formula & case & functional & remark & result \\
\hline
amorphous SiO2 with 4.1 OH per nm² & reaction [C4H10O2Si]H* + RuO4 → [C4H10O2Si]ORuO2(OH)* at a full inhibitor layer of butyltrihydroxysilane (bound by Si(nBu)(OH)3 + H* → SiC4H11O2* + H2O; 2.8 per nm²), 1.45 nm² cell & optB88-vdW//r2SCAN+rVV10 & not checked against measurements; one patch of a glass that a learned potential made; the slab has a lower form & TS energy relative to separated reactants 0.64 eV; reaction barrier from the adsorbed state 1.15 eV; adsorbed-product state energy with respect to the isolated reactants -0.73 eV \\
amorphous Si36N22C28H54 (SiCN:H, [H] = 39 at.%) & reaction Si-N + CH3OH → Si-OCH3 + H-N of one molecule with one Si-N bond, attack on Si with 2 N and 2 C neighbours at one 1.77 Å bond selected for a low-lying transition state, the departing N having 1 H and 2 Si neighbours at 116° and 118° to the bond & r2SCAN+rVV10 & barely checked against measurements; the glass is a bond-switching model; probably about 0.2 eV too low, to judge by coupled cluster on molecules; the attacked bond doesn't fully break & ETS (vs. free gas + empty glass) 0.34 eV; energy barrier relative to the most stable pre-reaction complex at the bond 0.92 eV \\
amorphous Al2O3 with 7.2 OH/nm² & reaction O-[C3H9Si]* + MoO2Cl2 → O-MoOCl2(O[C3H9Si])* at a full inhibitor layer of (dimethylamino)trimethylsilane (bound by SiMe3(NMe2) + H* → SiC3H9* + C2H7N; 2.7 per nm²), less one molecule per cell,, supercell area of 1.11 nm² & ωB97M-V//r2SCAN+rVV10 & not checked against measurements; from a constrained structure, not a true saddle; one patch of a glass that a learned potential made; the slab has a lower form & TS energy relative to separated reactants 0.22 eV; reaction barrier from the adsorbed state 1.65 eV \\
OSG (SiCOH) with one methyl group per three Si atoms (modeled as Si30C10O55H30) & reaction Si-O + HCl → Si-Cl + H-O of one molecule with one Si-O bond, at a typical Si–O–Si linkage of 132°, breaking bond 1.62 Å, target Si bonded to 4 O, leaving O to 2 Si & rev-vdW-DF2 on r2SCAN+rVV10 geometries & barely checked against measurements; the glass is a bond-switching model; probably about 0.2 eV too low, to judge by coupled cluster on molecules; the highest of 2 saddles & ETS (vs. free gas + empty glass) 1.41 eV; energy barrier relative to the most stable pre-reaction complex at the bond 1.72 eV \\
bare Ru(0001) & reaction HfCp(NMe2)3 → C11H22HfN3* + H* (by C-H scission; HfCp(NMe2)3 = (cyclopentadienyl)tris(dimethylamido)hafnium) at a full inhibitor layer of butylamine (bound by BuNH2 → C4H10N* + ½ H2; 2.5 per nm²), 1.57 nm² cell & optB88-vdW//r2SCAN+rVV10 & not checked against measurements; the inhibitors move aside, over an unknown barrier & TS energy relative to separated reactants 0.36 eV; reaction barrier from the adsorbed state 1.45 eV; change in transition-state energy on inhibition, inhibited minus uninhibited, most favourable site on each surface 2.54 eV; adsorbed-product state energy with respect to the isolated reactants -0.80 eV \\
w-CoO(0001) with a bridging OH density of 5.7 × 10¹⁴ cm⁻² (Co native oxide model) & reaction OH* + BuSH → SBu* + H2O (BuSH = butanethiol), supercell area of 1.40 nm² & rev-vdW-DF2//r2SCAN+rVV10 & r2SCAN+rVV10 missed its lab check on barriers; this method nearly closes the oxide's gap & TS energy relative to separated reactants -0.95 eV \\
amorphous phase of GeO2 & reaction Ge-O + H2 → Ge-H + H-O of one molecule with one Ge-O bond, at a typical Ge–O–Ge linkage of 132°, breaking bond 1.75 Å, target Ge bonded to 4 O, leaving O to 2 Ge & r2SCAN on r2SCAN+rVV10 geometries & barely checked against measurements; a learned potential made the glass; probably about 0.2 eV too low, to judge by coupled cluster on molecules; reducing the cations instead may be far more favourable & ETS (vs. free gas + empty glass) 2.04 eV; energy barrier relative to the most stable pre-reaction complex at the bond 2.04 eV \\
clean TiN(100) & reaction Ru(chd)(CO)3 → C9H7O3Ru* + H* (by C-H scission, on the surface's metal atoms; Ru(chd)(CO)3 = tricarbonyl(1,3-cyclohexadiene)ruthenium) at a full inhibitor layer of acetic acid (bound by AcOH → C2H3O2* + ½ H2; 5.6 per nm²), supercell area of 1.78 nm² & r2SCAN+rVV10 & not checked against measurements; from a constrained structure, not a true saddle & TS energy relative to separated reactants 3.49 eV; change in transition-state energy on inhibition, inhibited minus uninhibited, most favourable site on each surface 3.84 eV \\